[TM] ordered Zn0.25Cd0.75Te [P3m1, #156]: mean atomic volume = 32.7 Å³/atom
[PET-OMAD-S+D3(BJ) (machine-learned potential)] CuAlBr4 (copper(I) tetrabromoaluminate) [I-4, #82] (remark: without LO-TO splitting): maximum zone-center phonon frequency (no LO-TO splitting) = 381 cm⁻¹
[BLYP] double perovskite Sr2AlTaO6 [Fm-3m]: average high-frequency dielectric constant = 4.224, directionally averaged long-wavelength refractive index = 2.055, optical birefringence (extraordinary minus ordinary) = 0.000
[PBEsol] Mn3PtC [P-4m2, #115]: second-order elastic constant C33 = 371.1 GPa, second-order elastic constant C44 = 89.99 GPa, max. Γ phonon freq. (computed cell) = 706.5 cm⁻¹, maximum local spin moment = 2.239 μ_B, Poisson's ratio (Voigt–Reuss–Hill average) = 0.247, vL (polycrystal) = 5.506 km s⁻¹
[PET-OMat-S+D3(BJ) (machine-learned potential)] ordered In0.5Ga0.5SeI [P1, #1]: mean atomic volume = 32.5 Å³/atom
[PBEsol] delta-WN [P-6m2], +1.5% shear strain between [0001] and [1-100]: average DOS within approximately ±0.2 eV of the Fermi level = 0.495 states/eV per atom, average vF = 7.286 10⁵ m/s, E_strained − E_unstrained = 0.864 meV/atom, τ = 1.858 GPa
[r2SCANh] Na2CuAs [Cmcm, #63], +2% uniaxial strain along [001]: calculated band gap Eg = 1.32 eV
[PBEsol] ordered Rb0.5K0.5CdAs [P4mm, #99]: bulk modulus = 27 GPa